Simulation summary

IrLa₂O₅ (I4/m, No. 87), (100) in-plane biaxial strain of -0.8%; optB88-vdW; computed band gap: 0.00 eV
In₄AuPd (P4/mmm, No. 123); PET-OMat-S (machine-learned potential); lowest zone-centre optic mode frequency (negative when imaginary): 69.98 cm^-1
PbMg₅SSe₅ (R3, No. 146); evGW0@r2SCAN; computed minimum direct band gap: 3.621 eV
MoZn₂O₄ (C2/c, No. 15), under uniaxial strain of +2.4% in the [010] direction, other dimensions fixed; HSE06; computed minimum direct band gap: 1.203 eV
LiGaO2 (P63/mmc); MACE-MPA-0 (machine-learned potential); lowest zone-centre optic mode frequency (negative when imaginary): -196.0 cm^-1
Ta2Co3NiSi6 (R3m), at 12 GPa; PBEsol; cell volume per atom: 13.0 A^3/atom
CrTi₃N₄ (R3̄m, No. 166); r2SCAN; electronic density of states near the Fermi level (within about 0.2 eV): 0.332 states/eV per atom; near-EF spin polarization: -21.10 %; highest spin magnetic moment among all atomic sites: 2.499 μ_B
Ca2AsH (P4/nmm), on the lattice of Ca2SbH; r2SCAN; C33: 70.63 GPa; C44: 19.95 GPa; polycrystalline Poisson's ratio ν (Hill average): 0.283
Ag, (111) in-plane biaxial strain of +1.5%; PBEsol (remark: doubtful: the k-mesh, or the interpolation on it, may be too coarse); E_strain: 4.127 meV/atom; direction-averaged in-plane stress σip (positive for tension): 2.729 GPa
VOF₂ (Imm2, No. 44), collinear uudd ordering; HSE06+D3(BJ); highest spin magnetic moment among all atomic sites: 1.091 μ_B; energy relative to the ferromagnetically initialized solution: -0.108 meV per V atom
Ag2UF6 (P-62m); PBEsol; B0: 75 GPa
MnScSi (P4/nmm, No. 129); SevenNet-l3i5 (machine-learned potential); C44: 35.06 GPa; polycrystalline Poisson's ratio ν (Hill average): 0.380